Q: What does PBEsol on HSE06 geometries give for aluminum at the silicon position adjacent to arsenic at the silicon position in α-quartz silica (charge -1, spin 1/2, about C1 symmetry, nucleus: O with 2 Si at 1.62 Å, 4.19 Å from the atom with the most spin) (remark: this charge is never the stable one)?
A: The isotropic part of the ¹⁷O hyperfine tensor is -4.24 MHz, the ¹⁷O anisotropic hfi parameter (A∥ − a)/2 is -2.88 MHz, the ¹⁷O C_Q is -4.67 MHz and the spin density integrated over the atom's Voronoi cell is 0.017 electrons.

Task: estimate the r²SCAN on HSE06 geometries result for manganese at the hafnium position in monoclinic hafnium oxide (#14) (charge +1, spin 2, about C1 symmetry, nucleus: O with 1 Mn at 2.07 Å and 3 Hf at 2.20 to 2.54 Å, 2.07 Å from the atom with the most spin) (remark: the ground state is unsure; in a test radical the isotropic part was over 25% off the all-electron value).
Answer: isotropic part of the ¹⁷O hyperfine tensor -5.40 MHz and ¹⁷O anisotropic hfi parameter (A∥ − a)/2 -4.23 MHz

Task: estimate the DD-PBE0 on HSE06 geometries result for carbon at the aluminum position adjacent to nitrogen at the oxygen position in sapphire (alumina) (charge +1, spin 1/2, about C1 symmetry, nucleus: O with 3 Al at 1.80 to 1.93 Å, 2.49 Å from the atom with the most spin) (remark: this charge is never the stable one).
Answer: isotropic part of the ¹⁷O hyperfine tensor -41.6 MHz, ¹⁷O anisotropic hfi parameter (A∥ − a)/2 -32.9 MHz, ¹⁷O C_Q 1.37 MHz and spin density integrated over the atom's Voronoi cell 0.192 electrons

Q: What does r²SCAN on HSE06 geometries give for germanium at the hafnium position in ordered Hf0.5Zr0.5O2 (#7) (polar orthorhombic phase, Hf and Zr in alternate (001) planes, charge +1, spin 1/2, about C1 symmetry, nucleus: O with 1 Ge at 1.98 Å, 1 Hf at 2.09 Å and 1 Zr at 2.24 Å, 2.32 Å from the atom with the most spin) (remark: in a test radical the isotropic part was over 25% off the all-electron value)?
A: The isotropic part of the ¹⁷O hyperfine tensor is -54.1 MHz and the ¹⁷O anisotropic hfi parameter (A∥ − a)/2 is -45.7 MHz.